O1 Sc3 Zr1 [No. 8], Vac_O^0 defect (next to 5 Sc and 1 Zr), 30-atom cell
functional: HSEsol
density of states N(E) averaged over approximately E_F ± 0.4 eV: 0.806 states/eV per atom